Simulation summary

coincidence interface of Ru(0001) with N-terminated TiN(111), surface cell ratio 16:13, misorientation 13.9°, ε1 = 0.3% and ε2 = 0.3% in TiN by r²SCAN (remark: an idealized interface) -> lowest formation energy of an interfacial Ru vacancy (against bulk Ru) 0.79 eV, lowest formation energy of an interfacial Ru interstitial (against bulk Ru) 4.86 eV